θ-TaN [P-6m2], $\mathrm{F_{N}}$ center, 1/18 substitution; HSE06 hybrid DFT; average DOS within approximately ±0.4 eV of the Fermi level 0.097 states/eV per atom
AlMoNb$_{2}$C$_{2}$ [P3m1], $\mathrm{V_{Al}}^{×}$ center (next to 6 Al, 3 Mo and 3 Nb), 48-atom simulation cell; r2SCAN meta-GGA; average DOS within approximately ±0.4 eV of the Fermi level 0.403 states/eV per atom
MoNbSeTe$_{3}$ [P3m1], $\mathrm{F_{i}}^{×}$ center, 24-atom simulation cell; BEEF-vdW; average DOS within approximately ±0.4 eV of the Fermi level 0.541 states/eV per atom; total magnetic moment per cell 0.001 μ_B; maximum local spin moment 0.000 μ_B
Nb$_{4}$C$_{2}$SiSn [P-6m2], $\mathrm{Si_{C}}^{×}$ center, 32-atom simulation cell; r²SCAN+SOC; average DOS within approximately ±0.4 eV of the Fermi level 0.442 states/eV per atom
Zn$_{4}$Ba$_{4}$N [I4/mmm], $\mathrm{Sr_{Ba}}$ center, 1/16 substitution; r²SCAN+SOC; average DOS within approximately ±0.4 eV of the Fermi level 0.684 states/eV per atom
AgPdV$_{2}$S$_{4}$ [P-3m1], $\mathrm{Pd_{Ag}}^{×}$ center, 32-atom simulation cell; DFT (PBEsol); average DOS within approximately ±0.4 eV of the Fermi level 0.465 states/eV per atom
InBa$_{2}$Te$_{4}$ [P2$_{1}$/m], $\mathrm{La_{Ba}}$ center (11-fold site), 1/8 substitution; r2SCAN meta-GGA (remark: doubtful); average DOS within approximately ±0.4 eV of the Fermi level 0.118 states/eV per atom
Al$_{4}$Fe$_{3}$ [C2/m]; r2SCAN meta-GGA; average DOS within approximately ±0.4 eV of the Fermi level 0.376 states/eV per atom; spin polarisation of the electronic states near the Fermi level -28.29 %; maximum local spin moment 2.374 μ_B
Nb$_{5}$Si$_{3}$ [P6$_{3}$/mcm], $\mathrm{Ga_{Si}}$ center, 1/12 substitution; DFT (PBEsol); average DOS within approximately ±0.4 eV of the Fermi level 0.661 states/eV per atom
Heusler Co$_{2}$MnSi [Fm-3m], $\mathrm{Zn_{Co}}$ center, 1/16 substitution; vdW-DF2; average DOS within approximately ±0.4 eV of the Fermi level 0.407 states/eV per atom; spin polarisation of the electronic states near the Fermi level 46.58 %; total magnetic moment per cell 39 μ_B; maximum local spin moment 2.920 μ_B
NiPt$_{4}$Sr$_{2}$Si$_{3}$ [P-4m2], $\mathrm{V_{Si}}^{×}$ center (4-fold site), 30-atom simulation cell; HSE06 hybrid DFT; average DOS within approximately ±0.4 eV of the Fermi level 0.432 states/eV per atom
SnAg$_{2}$Ba$_{5}$ [Fmmm], $\mathrm{V_{Ag}}^{×}$ center (site 1 of 2), 32-atom simulation cell; OFR2; average DOS within approximately ±0.4 eV of the Fermi level 0.994 states/eV per atom
1T-TaS$_{2}$ [P-3m1], $\mathrm{O_{S}}$ center, 5.56% O substitution; HSEsol+SOC (remark: doubtful: the cells may differ in a second way, such as a distortion that only some of them made, so their differences needn't come from the stated change); average DOS within approximately ±0.4 eV of the Fermi level 0.302 states/eV per atom
ZrHf$_{6}$N$_{7}$ [C2/m], $\mathrm{H_{i}}^{×}$ center, 42-atom simulation cell; AM05; average DOS within approximately ±0.4 eV of the Fermi level 0.300 states/eV per atom
ordered Sc$_{2}$S$_{0.5}$Te$_{2.5}$ [P-1]; r2SCAN meta-GGA; average DOS within approximately ±0.4 eV of the Fermi level 0.203 states/eV per atom
Al$_{2}$Co$_{2}$Ir$_{2}$MnHf [P-4m2]; AM05; average DOS within approximately ±0.4 eV of the Fermi level 0.334 states/eV per atom; spin polarisation of the electronic states near the Fermi level 37.71 %; maximum local spin moment 3.131 μ_B